{"formula": "tiemannite (mercury selenide)", "case": "biaxial ε∥ = -2.4%, (111) plane", "xc": "r2SCAN+rVV10", "strain energy [meV per atom]": 8.292, "average in-plane normal stress (+ tensile, − compressive) [GPa]": -1.849}
{"formula": "ordered Na0.5Li0.5C", "sg": "Imm2, no. 44", "case": "biaxial ε∥ = +3%, (010) plane", "xc": "PW91", "strain energy [meV per atom]": 3.470, "average in-plane normal stress (+ tensile, − compressive) [GPa]": 1.203}
{"formula": "Ga4In3P7", "sg": "R3m, no. 160", "case": "biaxial ε∥ = -3%, (0001) plane", "xc": "PBEsol", "strain energy [meV per atom]": 21.57, "average in-plane normal stress (+ tensile, − compressive) [GPa]": -5.300}
{"formula": "Sn3SSeTe", "sg": "I4mm, no. 107", "case": "biaxial ε∥ = +1%, (100) plane", "xc": "PBEsol", "strain energy [meV per atom]": 1.046, "average in-plane normal stress (+ tensile, − compressive) [GPa]": 0.623}
{"formula": "WS2", "sg": "P63/mmc", "case": "+1% biaxial strain in the (0001) plane", "xc": "PBE+D3(BJ)", "strain energy [meV per atom]": 3.088, "average in-plane normal stress (+ tensile, − compressive) [GPa]": 2.922}
{"formula": "Pb4SSe3", "sg": "P4/mmm", "case": "-4.5% uniaxial strain along [001], other dimensions held", "xc": "PBEsol", "remark": "doubtful", "strain energy [meV per atom]": 29.85}
{"formula": "ordered W0.5Mo0.5N", "sg": "P-3m1, no. 164", "case": "ε_[0001] = -1.5%, uniaxial", "xc": "PET-OMat-S (machine-learned potential)", "strain energy [meV per atom]": 4.070, "σ (uniaxial, tension positive) [GPa]": -8.942}
{"formula": "Ni6SbTe2", "sg": "I4mm", "case": "+2% biaxial strain in the (110) plane, other dimensions held", "xc": "PET-MAD-S 1.6 (machine-learned potential)", "strain energy [meV per atom]": 8.828, "average in-plane normal stress (+ tensile, − compressive) [GPa]": 4.407}
{"formula": "CaLiSb", "sg": "P4/nmm, no. 129", "case": "biaxial ε∥ = +3%, (001) plane", "xc": "PBEsol", "strain energy [meV per atom]": 8.782, "average in-plane normal stress (+ tensile, − compressive) [GPa]": 1.878}
{"formula": "AlBN2", "sg": "P-4m2, no. 115", "case": "biaxially strained by +2% in the (100) plane, cell otherwise fixed", "xc": "PET-OMAD-S+D3(BJ) (machine-learned potential)", "strain energy [meV per atom]": 13.66, "average in-plane normal stress (+ tensile, − compressive) [GPa]": 13.09}
{"formula": "GaSrGeH", "sg": "P3m1, no. 156", "case": "biaxial ε∥ = -1%, (10-10) plane", "xc": "PBE", "strain energy [meV per atom]": 1.579, "average in-plane normal stress (+ tensile, − compressive) [GPa]": -1.016}
{"formula": "ordered WSe0.5Te1.5", "sg": "P3m1, no. 156", "case": "[11-20] axis strained by +2.4%, remaining dimensions unchanged", "xc": "LDA", "strain energy [meV per atom]": 6.321, "σ (uniaxial, tension positive) [GPa]": 3.592}
{"formula": "ordered Mg0.25Zn0.75O", "sg": "Pmm2, no. 25", "case": "[100] axis strained by +1.6%, remaining dimensions unchanged", "xc": "PBE+U", "strain energy [meV per atom]": 1.738, "σ (uniaxial, tension positive) [GPa]": 3.424}
{"formula": "WZrS4", "sg": "P-6m2, no. 187", "case": "biaxial ε∥ = -1%, (0001) plane", "xc": "PBE+D3(BJ)", "strain energy [meV per atom]": 3.382, "average in-plane normal stress (+ tensile, − compressive) [GPa]": -2.553}
{"formula": "ordered MoS0.25Se1.75", "sg": "P3m1, no. 156", "case": "biaxial ε∥ = +1%, (0001) plane", "xc": "PET-MAD-S 1.6+D3(BJ) (machine-learned potential)", "strain energy [meV per atom]": 2.400, "average in-plane normal stress (+ tensile, − compressive) [GPa]": 1.846}
{"formula": "FePt4Co3", "sg": "P-4m2", "case": "+0.75% biaxial strain in the (001) plane", "xc": "EAM (force field)", "strain energy [meV per atom]": 0.668, "average in-plane normal stress (+ tensile, − compressive) [GPa]": 1.070}
{"formula": "titanium dioxide", "sg": "Pnma, no. 62", "case": "+1.5% [100]/[001] shear strain", "xc": "GFN1-xTB (tight binding)", "remark": "doubtful: it relaxed to a cell whose proportions differ from the given one's by over 8%", "strain energy [meV per atom]": 0.164, "shear stress component [GPa]": 0.232}
{"formula": "VWN2", "sg": "P63/mmc, no. 194", "case": "ε_[11-20] = +2.4%, uniaxial", "xc": "MACE-MPA-0 (machine-learned potential)", "strain energy [meV per atom]": 7.181, "σ (uniaxial, tension positive) [GPa]": 9.953}
{"formula": "SnGeSeTe", "sg": "Pm, no. 6", "case": "+3.6% [100]/[010] shear strain", "xc": "LDA", "strain energy [meV per atom]": 4.750, "shear stress component [GPa]": 1.652}
{"formula": "ordered Hf0.25Zr0.75O2", "sg": "Amm2, no. 38", "case": "+3.6% [001]/[010] shear strain", "xc": "PET-OMat-S (machine-learned potential)", "strain energy [meV per atom]": 0.696, "shear stress component [GPa]": 0.533}
{"formula": "Pt2Mo", "sg": "Immm, no. 71", "case": "biaxially strained by +2.4% in the (001) plane, cell otherwise fixed", "xc": "PET-OMAD-S (machine-learned potential)", "strain energy [meV per atom]": 32.99, "average in-plane normal stress (+ tensile, − compressive) [GPa]": 14.02}
{"formula": "tetragonal hafnium oxide", "case": "biaxial ε∥ = +1.6%, (001) plane", "xc": "PBE", "strain energy [meV per atom]": 9.703, "average in-plane normal stress (+ tensile, − compressive) [GPa]": 8.643}
{"formula": "Sc7InN8", "sg": "C2/m", "case": "+2.25% uniaxial strain along [010], other dimensions held", "xc": "PET-OMAD-S (machine-learned potential)", "strain energy [meV per atom]": 6.210, "σ (uniaxial, tension positive) [GPa]": 7.453}
{"formula": "Mn2SbPb", "sg": "P-6m2, no. 187", "case": "biaxial ε∥ = +1%, (0001) plane", "xc": "PET-OMat-S (machine-learned potential)", "strain energy [meV per atom]": 1.546, "average in-plane normal stress (+ tensile, − compressive) [GPa]": 1.174}
{"formula": "Sr2TiTaO6", "sg": "P4/mmm", "case": "-1.5% uniaxial strain along [100]", "xc": "MACE-MPA-0 (machine-learned potential)", "strain energy [meV per atom]": 2.756, "σ (uniaxial, tension positive) [GPa]": -4.661}
{"formula": "Hf3N2O3", "sg": "Cmcm, no. 63", "case": "[001] axis strained by +2.25%, remaining dimensions unchanged", "xc": "MACE-MPA-0 (machine-learned potential)", "strain energy [meV per atom]": 6.065, "σ (uniaxial, tension positive) [GPa]": 5.978}
{"formula": "Zr2SrBaO6", "sg": "Amm2, no. 38", "case": "biaxially strained by +1% in the (001) plane, cell otherwise fixed", "xc": "SevenNet-0 (machine-learned potential)", "strain energy [meV per atom]": 3.285, "average in-plane normal stress (+ tensile, − compressive) [GPa]": 3.397}
{"formula": "B1 erbium antimonide", "case": "biaxially strained by +2% in the (111) plane, cell otherwise fixed", "xc": "SevenNet-l3i5 (machine-learned potential)", "strain energy [meV per atom]": 9.535, "average in-plane normal stress (+ tensile, − compressive) [GPa]": 2.520}
{"formula": "defect chalcopyrite cadmium gallium selenide", "case": "biaxial ε∥ = +1.5%, (001) plane", "xc": "PET-OMAD-S (machine-learned potential)", "strain energy [meV per atom]": 1.422, "average in-plane normal stress (+ tensile, − compressive) [GPa]": 0.587}
{"formula": "NbWC", "sg": "P3m1", "case": "+1% uniaxial strain along [11-20]", "xc": "PET-OMAD-S (machine-learned potential)", "strain energy [meV per atom]": 1.091, "σ (uniaxial, tension positive) [GPa]": 2.875}
{"formula": "Al3Ga3AsP5", "sg": "P1, no. 1", "case": "+3% [100]/[001] shear strain", "xc": "PET-OMat-S (machine-learned potential)", "strain energy [meV per atom]": 3.518, "shear stress component [GPa]": 1.772}
{"formula": "Co3IrSi4", "sg": "R3, no. 146", "case": "[0001] axis strained by +2%, remaining dimensions unchanged", "xc": "PBE", "strain energy [meV per atom]": 5.418, "σ (uniaxial, tension positive) [GPa]": 7.366}